Computed values

Formula & System & Functional & Remark & IE (positive polar face) [eV] & Ionisation energy I of the surface with negative bound charge [eV] & E$_{ea}$ (positively polarised face) [eV] & EA of the negatively polarized surface [eV] & Calculated bandgap (counting any surface states) [eV] \\
\hline
slab model of the orthorhombic Pca21 ZrO$_2$ (011) surface (free-standing, 8 cation layers) & polar axis ∥ c, 1×2 cell (76 Å²), F⁻ added on the (+) face and O→F substitution on the (−) face, 3 each per cell & one-shot HSE06 on r2SCAN+rVV10 orbitals and geometries & not checked against measurements; it may have no barrier to the lower form; only metastable; the k-mesh can miss a band edge & 8.01 & 7.58 & 2.89 & 2.46 & 5.12 \\